Computed values

Q: What does optB86b-vdW give for an antiparallel bilayer of GaSe-type InTe in AbbA CbbC stacking (sites lettered from the bottom, anions in capitals) (remark: not checked against measurements)?
A: The rigid-layer shear mode frequency is 13.9 cm^-1 and the rigid-layer LBM frequency is 19.3 cm^-1.

Q: What does rev-vdW-DF2 give for an AbC BcA-stacked parallel MgI2 bilayer (sites lettered from the bottom, anions in capitals) (remark: not checked against measurements)?
A: The rigid-layer shear mode frequency is 12.3 cm^-1 and the rigid-layer LBM frequency is 25.9 cm^-1.